Ba3OTe2 (P-3m1) by HSE06 => density 5.466 g/cm3, nearest-neighbor distance averaged over all atoms 3.200 Å, lattice constant a 4.549 Å, lattice constant c 11.58 Å, mean Te-site bond distance (CN = 6) 3.420 Å
tetragonal NaBVO<sub>4</sub> (I-4) by LDA => density of states N(E) averaged over approximately E<sub>F</sub> ± 0.2 eV 0.512 states/eV per atom, spin polarisation in the vicinity of the Fermi level 100 %, largest atomic spin magnetic moment 0.907 μ_B